DFT results

## SiH<sub>2</sub>I_ad on the Si termination of tetragonal WSi<sub>2</sub>(112) already bearing F adatoms at an areal density of 14.5 nm⁻², 1.24 nm² cell
r2SCAN+rVV10//rev-vdW-DF2 results
remark: the same calculation in rev-vdW-DF2 missed its lab check on clean surfaces; the surface itself rearranges; the layer rearranges into a lower form than its reference; an adsorbed state may be short-lived; the layer has a lower arrangement that the search missed; may include a further rebuilding of the surface
change in adsorption energy relative to the clean surface (positive = weaker binding): 1.27 eV

## SiH<sub>2</sub>Cl adsorbed on Ni/Si-terminated NiSi(111) precovered with 1.9 (EtCp) per nm², 1.54 nm² cell
optB88-vdW//rev-vdW-DF2 results
remark: the same calculation in rev-vdW-DF2 missed its lab check on clean surfaces; the clean surface's cell may differ in width
change in adsorption energy relative to the clean surface (positive = weaker binding): -0.09 eV

## SiH2Cl2 adsorbed on Co/Si-terminated CoSi(100) precovered with 2.6 acac per nm², 1.56 nm² cell, acac: acetylacetonate
r2SCAN+rVV10//rev-vdW-DF2 results
remark: the same calculation in rev-vdW-DF2 missed its lab check on clean surfaces; it may split as it lands; an adsorbed state may be short-lived; the slab's lower magnetic state isn't used; the clean surface's cell may differ in width; it binds differently on the clean surface
change in adsorption energy relative to the clean surface (positive = weaker binding): 1.34 eV

## CH<sub>2</sub>CH<sub>2</sub>OH adsorbate on Ir(111) with an existing adlayer of 1.9 C5H4Me per nm², 1.61 nm² cell
optB88-vdW//rev-vdW-DF2 results
remark: the same calculation in rev-vdW-DF2 missed its lab check on clean surfaces; the clean surface's cell may differ in width
change in adsorption energy relative to the clean surface (positive = weaker binding): 0.15 eV

## AlCl3 on the Al/Co-terminated (110) surface of CoAl at an initial CO coverage of 6.6 nm⁻², slab area 0.91 × 10⁻¹⁴ cm² per cell
optB88-vdW//rev-vdW-DF2 results
remark: the same calculation in rev-vdW-DF2 missed its lab check on clean surfaces; the layer rearranges into a higher form than its reference, and a lower one may exist; an adsorbed state may be short-lived; it may split as it lands
change in adsorption energy relative to the clean surface (positive = weaker binding): 0.55 eV

## Mo((CH3)3CN)2Cl2 adsorbed on Mo(110) precovered with 3.4 C2H5 per nm², 1.75 nm² cell
r2SCAN+rVV10//rev-vdW-DF2 results
remark: the same calculation in rev-vdW-DF2 missed its lab check on clean surfaces; it may split as it lands; an adsorbed state may be short-lived
change in adsorption energy relative to the clean surface (positive = weaker binding): 1.62 eV

## SiH<sub>3</sub>SiHSiH<sub>3</sub> on amidinate-precovered (1.3 iPr-amd nm⁻²) Si-terminated CoSi<sub>2</sub>(111), 1.49 nm² cell, iPr-amd: N,N'-diisopropylacetamidinate
RPBE//rev-vdW-DF2 results
remark: the same calculation in rev-vdW-DF2 missed its lab check on clean surfaces; an adsorbed state may be short-lived; a bond is so stretched that an adsorbate may be little more than its pieces; the clean surface was searched harder than the layer; the clean surface's cell may differ in width
change in adsorption energy relative to the clean surface (positive = weaker binding): 1.63 eV

## CH<sub>3</sub>-precovered Rh(211) (7.5 CH<sub>3</sub> per nm²) with adsorbed RhCl(CO)<sub>2</sub>, 1.07 nm² cell
rev-vdW-DF2 results
remark: this method missed its lab check on clean surfaces; the layer rearranges into a higher form than its reference, and a lower one may exist; an adsorbed state may be short-lived; it may split as it lands
change in adsorption energy relative to the clean surface (positive = weaker binding): 2.40 eV